Calculated properties

wurtzite cadmium monosulfide, interstitial Ag atom
functional: HSE06
remark: a lower state may be missing; this method missed its lab check
most positive stable charge state: 1 e
minimum stable charge q_min: 0.00 e